{"compound": "LiB6C", "space_group": "Amm2", "system": "neutral B vacancy (site 3 of 5), 64-atom cell, from the pure elements", "method": "GGA-PBEsol", "formation energy E_f [eV]": 4.99}
{"compound": "AlZn7S5Te3", "space_group": "P1, triclinic", "system": "pair in the far arrangement", "method": "GGA-PBEsol", "calculated largest eigenvalue gap in the neighborhood of the Fermi level [eV]": 0.873, "calculated energy gap between occupied and unoccupied states [eV]": 0.000}
{"compound": "ordered Ge0.25Si0.75(100) surface", "space_group": "Pmmn, orthorhombic", "system": "slab thickness 11.7 Å, H-passivated", "method": "vdW-DF-C09", "IP [eV]": 4.58}
{"compound": "Hf2Mn3Ge(10-10) surface", "space_group": "P63/mmc, hexagonal", "system": "12.8 Å thick film", "method": "SOGGA", "electronic density of states near the Fermi level (within about 0.2 eV) [states/eV per atom]": 1.050, "degree of spin polarisation around EF [%]": 24.37, "largest local spin magnetic moment μ_spin [μ_B]": 3.165}